Simulation summary

DFT-HSE06 gives interstitially incorporated C close to where the SiO2 film meets the 4H-SiC(11-20) substrate (0.8 Å into the amorphous SiO2 from interface 1, bonded to 1 C + 1 O at charge +2, bonded to 1 C + 1 O + 1 Si at charge 0) (remark: one site in one model; this method missed its lab check) a Fermi level above the 4H-SiC VBM at which charge states +2 and 0 have equal formation energy of 1.30 eV, a +2/0 charge-transition level with respect to the 4H-SiC CBM, positive below it of 1.83 eV, a (+2/0) charge transition level above the VBM of amorphous SiO2 of 3.69 eV and a CTL (+2/0) depth below the a-SiO2 CBM of 3.78 eV.